## cubic In₂Ir in Fm3̄m
HSE06 results
bulk modulus: 119 GPa